According to HSE06, MgZnPt3Si (space group R3m) has a density of states within about 0.4 eV of the Fermi energy of 0.189 states/eV per atom. According to r2SCAN, a neutral C interstitial in RuNi4 (space group I4/m) (30-atom cell) (remark: doubtful: the average over energy may be far from the value at the Fermi level itself, and can even change the other way) has a density of states within about 0.4 eV of the Fermi energy of 1.390 states/eV per atom. At the r2SCAN level, CaCoF4 (space group I41/a) shows a magnetization M of 0.50 μB per atom. According to r2SCAN+SOC, PdCu2Sn2(11-20) (space group P-6m2) (6.6 Å thick) has a surface energy per unit area of 0.76 J/m^2. At the PET-OMAD-S (machine-learned potential) level, ZrAlMoN3(110) (space group I4mm) (6.5 Å thick) shows a surface energy per unit area of 1.27 J/m^2. At the PBEsol level, the point defect Cu_i[0] in Rb2NaRuF6 (space group Fm-3m) (30-site supercell) shows a density of states within about 0.4 eV of the Fermi energy of 0.468 states/eV per atom, a spin polarization near the Fermi level of -57.48 %, a total magnetic moment per cell of 2 μ_B and a maximum spin magnetic moment on a single atom of 0.513 μ_B. According to r2SCAN+SOC, face-centered cubic iridium(311) (13.9 Å thick) has a workfunction of 5.30 eV. When Ir (fcc, Fm-3m) is measured, the work function is 5.27 eV. According to optB88-vdW, TaMn3Ni12 (space group P4/mmm) (remark: doubtful: it includes the strain energy of another functional's geometry) has a formation energy per atom of -0.15 eV atom⁻¹.